First-principles data

Within r2SCAN, the 193Ir Mössbauer spectrum of cubic La3Mg3Ir (#227) is found to have an Ir Mössbauer ΔE_Q of 0.50 mm/s, an EFG V_zz (Ir) of 3.27 ×10²¹ V/m² and an EFG asymmetry parameter η at the Ir site of 0.00.
Within r2SCAN, the 197Au Mössbauer spectrum of tetragonal Y2AuAl2 (#127) is found to have an Au Mössbauer ΔE_Q of 0.35 mm/s, an EFG V_zz (Au) of 3.29 ×10²¹ V/m² and an EFG asymmetry parameter η at the Au site of 0.00.
Within r²SCAN+rVV10, the 197Au Mössbauer spectrum of orthorhombic Ba2AuInTe5 (#36) is found to have an Au Mössbauer ΔE_Q of 3.38 mm/s, an EFG V_zz (Au) of 31.7 ×10²¹ V/m² and an EFG asymmetry parameter η at the Au site of 0.14.
The 197Au Mössbauer spectrum of monoclinic AuSn (#11) was studied in r2SCAN, where its Au Mössbauer ΔE_Q equals 0.81 mm/s, its EFG V_zz (Au) equals 7.06 ×10²¹ V/m² and its EFG asymmetry parameter η at the Au site equals 0.69.